crystal, symmetry, case, theory, remark, formation enthalpy [eV]
hexagonal Hf₃C₂Sb, #194, "neutral Hfᵢ, 36-atom simulation cell, with respect to the elemental phases", PET-OMat-S (machine-learned potential), "doubtful: the cell, or its vacuum, may be too small for this result", 4.55
trigonal Hg₃SeTe₂, #156, "neutral Oᵢ, 36-atom simulation cell, with respect to the elemental phases", r2SCAN+D3(BJ)-ATM, doubtful: it includes the strain energy of another functional's geometry, -0.06